PBEsol run on GaCo2Ir2Mn2Si in P-4m2, No. 115 finished: lowest Γ-point phonon frequency excluding acoustic modes (imaginary reported as negative) = 93.88 1/cm
r²SCAN run on Al3Ni2Mn in P4/mmm, No. 123 (remark: not the ground state; doubtful) finished: lowest Γ-point phonon frequency excluding acoustic modes (imaginary reported as negative) = 149.2 1/cm
PET-OMAD-S (machine-learned potential) run on Ta2V3W in R-3m finished: lowest Γ-point phonon frequency excluding acoustic modes (imaginary reported as negative) = 132.3 1/cm
PBEsol run on cubic ScF3 finished: lowest Γ-point phonon frequency excluding acoustic modes (imaginary reported as negative) = 124.7 1/cm, relative permittivity εr (electronic contribution, averaged over directions) = 2.254, directionally averaged long-wavelength refractive index = 1.501, optical anisotropy Δn (ne − no) = 0.000; vs measured: refractive index 1.401 (at 589 nm)
MACE-MPA-0 (machine-learned potential) run on Sc10Sb3P5Te2 in Amm2 finished: lowest Γ-point phonon frequency excluding acoustic modes (imaginary reported as negative) = 47.23 1/cm
PBEsol run on Hg3ZnS2Se2 in Fmm2, No. 42 finished: lowest Γ-point phonon frequency excluding acoustic modes (imaginary reported as negative) = 24.61 1/cm
r2SCAN+D3(BJ) run on C8H10N2O3 in Cc, No. 9, at 8 GPa finished: lowest Γ-point phonon frequency excluding acoustic modes (imaginary reported as negative) = 89.50 1/cm
MACE-MPA-0 (machine-learned potential) run on Ga2AgLiSe4 in I-4, No. 82 finished: lowest Γ-point phonon frequency excluding acoustic modes (imaginary reported as negative) = 43.46 1/cm
MACE-MPA-0 (machine-learned potential) run on Co4Ni5In in P4/mmm finished: lowest Γ-point phonon frequency excluding acoustic modes (imaginary reported as negative) = 62.56 1/cm
MACE-MPA-0 (machine-learned potential) run on CoTiGe in P6_3/mmc, No. 194 finished: lowest Γ-point phonon frequency excluding acoustic modes (imaginary reported as negative) = -85.31 1/cm
PET-MAD-S 1.6+D3(BJ) (machine-learned potential) run on RuN3O3Br in P6_3mc, No. 186 finished: lowest Γ-point phonon frequency excluding acoustic modes (imaginary reported as negative) = -125.6 1/cm
PET-OMat-S (machine-learned potential) run on Al2Ni7 in P-3m1, No. 164 finished: lowest Γ-point phonon frequency excluding acoustic modes (imaginary reported as negative) = 98.84 1/cm
rVV10 run on C2H3P5O2 in P2_12_12_1, No. 19 finished: lowest Γ-point phonon frequency excluding acoustic modes (imaginary reported as negative) = 16.06 1/cm
LDA run on Ga2Ni3IrCo2 in P-4m2, No. 115 finished: lowest Γ-point phonon frequency excluding acoustic modes (imaginary reported as negative) = 116.3 1/cm
PET-MAD-S 1.6 (machine-learned potential) run on BiTiHf2 in Cmcm, No. 63 finished: lowest Γ-point phonon frequency excluding acoustic modes (imaginary reported as negative) = 44.70 1/cm
MACE-MPA-0+D3(BJ) (machine-learned potential) run on C6H12N4O8Si in P-1, No. 2 (remark: doubtful: it relaxed to a cell whose proportions differ from the given one's by over 8%) finished: lowest Γ-point phonon frequency excluding acoustic modes (imaginary reported as negative) = 17.85 1/cm